DFT results

Formula; Space group; System; Method; Remark; Result
AgAs4Cu3Sr2; C222; -; GGA-PBEsol; -; D(E) averaged from about 0.4 eV below to about 0.4 eV above E_F 0.325 states/eV per atom
PtPd3In4; R-3m; neutral In vacancy (next to 5 Pd and 3 Pt), 32-atom cell; GGA-PBEsol; -; D(E) averaged from about 0.4 eV below to about 0.4 eV above E_F 0.367 states/eV per atom
As3Ba2Pd3; Immm; neutral vacancy on the Pd sublattice (VPd) (site 2 of 4), 32-atom supercell; GGA-PBEsol; -; D(E) averaged from about 0.4 eV below to about 0.4 eV above E_F 0.343 states/eV per atom
Ba4In2O; P2_1/m; neutral antisite In on the Ba sublattice (InBa) (site 1 of 3), 28-atom supercell; r²SCAN; -; D(E) averaged from about 0.4 eV below to about 0.4 eV above E_F 0.685 states/eV per atom
modified-fluorite O2Ru; -; -; HSE06; -; D(E) averaged from about 0.4 eV below to about 0.4 eV above E_F 0.284 states/eV per atom
PdTa; P4/nmm; -; r²SCAN; -; D(E) averaged from about 0.4 eV below to about 0.4 eV above E_F 0.565 states/eV per atom
Al4Zr2C5; R-3m; Hg substituting for Al (site 1 of 2), 25% Hg; BEEF-vdW; -; D(E) averaged from about 0.4 eV below to about 0.4 eV above E_F 0.208 states/eV per atom
ThSi2-type Si2Y; -; Ag substitutional on Si (AgSi), 12.5% Ag doping; r2SCAN-L; -; D(E) averaged from about 0.4 eV below to about 0.4 eV above E_F 0.335 states/eV per atom
Fe4TiZn; F-43m; neutral antisite Fe on the Zn sublattice (FeZn), 24-atom supercell; v2-sregTM; doubtful; "D(E) averaged from about 0.4 eV below to about 0.4 eV above E_F 0.751 states/eV per atom; spin polarisation in the vicinity of the Fermi level -18.56 %; total spin magnetic moment of the cell 29.86 Bohr magnetons; maximum atom-resolved spin moment 2.945 Bohr magnetons"
NbPtS4; P-3m1; Cl substitutional on S (ClS) (next to 3 Nb), substituted fraction x = 1/16; OFR2; -; D(E) averaged from about 0.4 eV below to about 0.4 eV above E_F 0.327 states/eV per atom
Ba5Ga2Sb; Fmmm; La substituting for Ba (4-fold site), 1 in 20; GGA-PBEsol; -; D(E) averaged from about 0.4 eV below to about 0.4 eV above E_F 0.945 states/eV per atom
In2NbNi12V; I4/mmm; -; WC; -; D(E) averaged from about 0.4 eV below to about 0.4 eV above E_F 0.589 states/eV per atom